monoclinic ordered Mg₀.₇₅Zn₀.₂₅Se (space group Cm)
functional: PBE+D3
calculated energy gap: 2.2 eV

zincblende AlP (space group F4̄3m), -1.2% biaxial strain in the (001) plane
functional: HSE06@PBE
calculated energy gap: 2.2 eV
measured: unstrained AlP (F-43m): band gap 2.45 eV (300 K)

tetragonal ZnSr₂N₂ (space group I4/mmm), +2.25% biaxial strain in the (001) plane, other dimensions held
functional: PBEsol
calculated energy gap: 0.8 eV

tetragonal ordered AlP₀.₅Sb₀.₅ (space group P4̄m2)
functional: PBE0@PBE
calculated energy gap: 1.9 eV

brucite MgH₂O₂, +3% biaxial strain in the (0001) plane
functional: HSE06@PBE
calculated energy gap: 6.1 eV

AlB2-type HfB₂ (space group P6/mmm), at 5 GPa
functional: PBE
calculated energy gap: 0.0 eV
measured: HfB2 (P6/mmm) at ambient pressure: band gap 0 eV (a metal, no gap)

cubic NiHfGe (space group F4̄3m), on the lattice of TiNiGe
functional: vdW-DF2
calculated energy gap: 0.7 eV

trigonal AlBaGeH (space group P3m1)
functional: BLYP
calculated energy gap: 0.8 eV